(010) surface of YF3, reaction Y* + 3 F* + 2 HBr(g) → Y vacancy + YFBr2(g) + 2 HF(g) at a top Y atom (originally bonded to 8 F), lateral cell area of 1.66 nm² | HSE06-D3(BJ)//r2SCAN+rVV10 (remark: r2SCAN+rVV10 missed its lab check on which materials etch) | energy of the overall reaction per atom removed: 5.77 eV
crystalline GaF3 (R-3c), etch reaction GaF3(s) + CH3CN(g) → GaF3(CH3CN)(g) | rev-vdW-DF2//r2SCAN+rVV10 (remark: only r2SCAN+rVV10 has a lab check's verdict) | energy of the overall reaction per atom removed: 1.12 eV
bulk TiO2 (P42/mnm), etch reaction TiO2(s) + 4 CH3SH(g) → Ti(SCH3)4(g) + 2 H2O(g) | RPBE//r2SCAN+rVV10 (remark: only r2SCAN+rVV10 has a lab check's verdict) | energy of the overall reaction per atom removed: 1.58 eV
bare (010) surface of β-Ga2O3, reaction Ga* + 3 HCl(g) + CH3CN(g) → Ga vacancy holding 3 H + GaCl3(CH3CN)(g) at a top Ga atom (originally bonded to 3 O), lateral cell area of 1.37 nm² | HSE06-D3(BJ)//r2SCAN+rVV10 (remark: not checked against measurements; the surface is metastable, as it has a lower form) | energy of the overall reaction per atom removed: -4.92 eV
(111) surface of BaF2, reaction Ba* + 2 F* + Si(CH3)3(OCH3)(g) → Ba vacancy + BaF(OCH3)(g) + SiF(CH3)3(g) at a top Ba atom (originally bonded to 7 F), lateral cell area of 1.48 nm² | ωB97M-V//r2SCAN+rVV10 (remark: r2SCAN+rVV10 missed its lab check on which materials etch) | energy of the overall reaction per atom removed: 6.42 eV
crystalline PdCl2 (Pnnm), etch reaction PdCl2(s) + NMe3(g) → PdCl2(NMe3)(g) | r2SCAN+rVV10 | energy of the overall reaction per atom removed: 1.08 eV
amorphous-state ZrF4, reaction Zr* + 4 F* + 4 CH3OH(g) → Zr vacancy + Zr(OCH3)4(g) + 4 HF(g) at a top Zr atom (originally bonded to 6 F), lateral cell area of 1.39 nm² | HSE06-D3(BJ)//r2SCAN+rVV10 (remark: r2SCAN+rVV10 missed its lab check on which materials etch; one site of one small amorphous model) | energy of the overall reaction per atom removed: 4.47 eV
α-AlF3(11-20), reaction Al* + 3 F* + 2 HI(g) → Al vacancy + AlFI2(g) + 2 HF(g) at a top Al atom (originally bonded to 5 F), 1.39 nm² cell | RPBE//r2SCAN+rVV10 (remark: r2SCAN+rVV10 missed its lab check on which materials etch) | energy of the overall reaction per atom removed: 2.79 eV
fluorinated bixbyite Y2O3(111), with 3.1 F per nm², reaction Y* + 3 F* + TMEDA(g) → Y vacancy + YF3(TMEDA)(g) (TMEDA = tetramethylethylenediamine) at a top Y atom (originally bonded to 3 O and 3 F), 1.94 nm² cell | ωB97M-V//r2SCAN+rVV10 (remark: not checked against measurements) | energy of the overall reaction per atom removed: 6.70 eV
β-phase ZrF4(-111), reaction Zr* + 4 F* + 2 H2(g) → Zr vacancy + ZrH2F2(g) + 2 HF(g) at a top Zr atom (originally bonded to 6 F), lateral cell area of 1.80 nm² | rev-vdW-DF2//r2SCAN+rVV10 (remark: r2SCAN+rVV10 missed its lab check on which materials etch) | energy of the overall reaction per atom removed: 6.57 eV
fluorine-terminated m-HfO2(-111) with a F surface density of 18.3 nm⁻², reaction Hf* + 4 F* + 2 Hacnac(g) → Hf vacancy + HfF2(acnac)2(g) + 2 HF(g) (acnac = 4-iminopent-2-en-2-olate) at a top Hf atom (originally bonded to 6 F; already out on the surface, 6.3 Å from its lattice site), after surface restructuring, in a cell of 1.31 nm² | HSE06-D3(BJ)//r2SCAN+rVV10 (remark: r2SCAN+rVV10 missed its lab check on which materials etch; the surface has many rebuilt forms, and lower ones may exist; the surface is metastable, as it has a lower form) | energy of the overall reaction per atom removed: 2.20 eV
crystalline MgF2 (P42/mnm), etch reaction MgF2(s) + N2H4(g) → MgF2(N2H4)(g) | ωB97M-V//r2SCAN+rVV10 (remark: only r2SCAN+rVV10 has a lab check's verdict) | energy of the overall reaction per atom removed: 2.85 eV
SnF4(001), reaction Sn* + 4 F* + 2 PEt3(g) → Sn vacancy + SnF4(PEt3)2(g) at a top Sn atom (originally bonded to 6 F), 1.65 nm² cell | RPBE//r2SCAN+rVV10 (remark: not checked against measurements) | energy of the overall reaction per atom removed: -0.23 eV
β-phase PbF2(111), reaction Pb* + 2 F* + SiH4(g) → Pb vacancy + PbHF(g) + SiH3F(g) at a top Pb atom (originally bonded to 7 F), lateral cell area of 1.35 nm² | HSE06-D3(BJ)//r2SCAN+rVV10 (remark: r2SCAN+rVV10 missed its lab check on which materials etch; may include a rearrangement of the surface; the vacancy's form may be peculiar to r2SCAN+rVV10) | energy of the overall reaction per atom removed: 3.25 eV
crystalline Al2O3 (R-3c), etch reaction 1/2 Al2O3(s) + 3 HCl(g) + 2 THF(g) → AlCl3(THF)2(g) + 1.5 H2O(g) | r2SCAN+rVV10 | energy of the overall reaction per atom removed: -0.86 eV
crystalline InF3 (R-3c), etch reaction InF3(s) + 2 Hacnac(g) → InF(acnac)2(g) + 2 HF(g) (acnac = 4-iminopent-2-en-2-olate) | HSE06-D3(BJ)//r2SCAN+rVV10 (remark: only r2SCAN+rVV10 has a lab check's verdict) | energy of the overall reaction per atom removed: 2.03 eV
(10-14) surface of FeCl2, reaction Fe* + 2 Cl* + CH3CN(g) → Fe vacancy + FeCl2(CH3CN)(g) at a top Fe atom (originally bonded to 5 Cl), lateral cell area of 1.50 nm² | rev-vdW-DF2//r2SCAN+rVV10 (remark: not checked against measurements; includes a rearrangement of the surface; its electronic state is in doubt; the vacancy's form may be peculiar to r2SCAN+rVV10) | energy of the overall reaction per atom removed: 0.52 eV
(-111) surface of HfF4, reaction Hf* + 4 F* + CH3OH(g) → Hf vacancy + HfF3(OCH3)(g) + HF(g) at a top Hf atom (originally bonded to 6 F), lateral cell area of 1.78 nm² | r2SCAN+rVV10 (remark: this method missed its lab check on which materials etch) | energy of the overall reaction per atom removed: 3.32 eV
bare CuO(111) surface, reaction Cu* + 2 HCl(g) + 2 PMe3(g) → Cu vacancy holding 2 H + CuCl2(PMe3)2(g) at a top Cu atom (originally bonded to 3 O), lateral cell area of 1.39 nm² | r2SCAN+rVV10 (remark: not checked against measurements; another spin state is close in energy; r2SCAN+rVV10 distorts this crystal's cell) | energy of the overall reaction per atom removed: -3.30 eV
AgCl(100), reaction Ag* + Cl* + H(Me2amd)(g) → Ag vacancy + Ag(Me2amd)(g) + HCl(g) (Me2amd = N,N'-dimethylacetamidinate) at a top Ag atom (originally bonded to 4 Cl), 1.81 nm² cell | ωB97M-V//r2SCAN+rVV10 (remark: r2SCAN+rVV10 missed its lab check on which materials etch; the whole slab distorted, so it may not be the real surface) | energy of the overall reaction per atom removed: 4.28 eV
crystalline CdF2 (Fm-3m), etch reaction CdF2(s) + 2 Hacac(g) → Cd(acac)2(g) + 2 HF(g) | rev-vdW-DF2//r2SCAN+rVV10 (remark: only r2SCAN+rVV10 has a lab check's verdict) | energy of the overall reaction per atom removed: 1.99 eV
five-coordinate site of ScF3(100), reaction Sc* + 3 F* + 3 iPrOH(g) → Sc vacancy + Sc(OiPr)3(g) + 3 HF(g) at a top Sc atom (originally bonded to 5 F), lateral cell area of 1.62 nm² | RPBE//r2SCAN+rVV10 (remark: r2SCAN+rVV10 missed its lab check on which materials etch; includes a rearrangement of the surface; the vacancy's form may be peculiar to r2SCAN+rVV10) | energy of the overall reaction per atom removed: 6.40 eV
clean hexagonal La2O3(0001) surface, reaction La* + 3 CH3COOH(g) → La vacancy holding 3 H + La(CH3COO)3(g) at a top La atom (originally bonded to 6 O), lateral cell area of 1.20 nm² | RPBE//r2SCAN+rVV10 (remark: r2SCAN+rVV10 missed its lab check on which materials etch) | energy of the overall reaction per atom removed: -1.79 eV
(10-14) surface of MgCl2, reaction Mg* + 2 Cl* + 2 CNCH3(g) → Mg vacancy + MgCl2(CNCH3)2(g) at a top Mg atom (originally bonded to 5 Cl), lateral cell area of 1.56 nm² | r2SCAN+rVV10 (remark: not checked against measurements) | energy of the overall reaction per atom removed: 1.44 eV
fluorinated rutile SnO2(110) (9.3 F/nm²), reaction Sn* + 4 F* + CH3CN(g) → Sn vacancy + SnF4(CH3CN)(g) at a top Sn atom (originally bonded to 5 O and 1 F), lateral cell area of 1.29 nm² | r2SCAN+rVV10 (remark: not checked against measurements; sensitive to the slab's thickness) | energy of the overall reaction per atom removed: 5.08 eV
(110) surface of ZnF2, reaction Zn* + 2 F* + 2 N2H4(g) → Zn vacancy + ZnF2(N2H4)2(g) at a top Zn atom (originally bonded to 5 F), lateral cell area of 1.65 nm² | rev-vdW-DF2//r2SCAN+rVV10 (remark: not checked against measurements) | energy of the overall reaction per atom removed: 1.18 eV
(10-10) surface of LaCl3, reaction La* + 3 Cl* + NMe3(g) → La vacancy + LaCl3(NMe3)(g) at a top La atom (originally bonded to 8 Cl), lateral cell area of 1.96 nm² | RPBE//r2SCAN+rVV10 (remark: not checked against measurements) | energy of the overall reaction per atom removed: 1.27 eV
crystalline MnCl2 (R-3m), etch reaction MnCl2(s) + 2 HBr(g) → MnBr2(g) + 2 HCl(g) | HSE06-D3(BJ)//r2SCAN+rVV10 (remark: only r2SCAN+rVV10 has a lab check's verdict) | energy of the overall reaction per atom removed: 2.15 eV
fluorinated MgO(111), with 13.1 F per nm², reaction Mg* + 2 F* + HCl(g) → Mg vacancy + MgFCl(g) + HF(g) at a top Mg atom (originally bonded to 3 O and 3 F), 1.22 nm² cell | RPBE//r2SCAN+rVV10 (remark: r2SCAN+rVV10 missed its lab check on which materials etch) | energy of the overall reaction per atom removed: 4.92 eV
crystalline CuCl2 (C2/m), etch reaction CuCl2(s) + H2O(g) → CuCl(OH)(g) + HCl(g) | rev-vdW-DF2//r2SCAN+rVV10 (remark: only r2SCAN+rVV10 has a lab check's verdict) | energy of the overall reaction per atom removed: 2.28 eV
(111) surface of CaF2, reaction Ca* + 2 F* + 2 pyridine(g) → Ca vacancy + CaF2(py)2(g) (py = pyridine) at a top Ca atom (originally bonded to 7 F), lateral cell area of 1.52 nm² | RPBE//r2SCAN+rVV10 (remark: not checked against measurements) | energy of the overall reaction per atom removed: 3.28 eV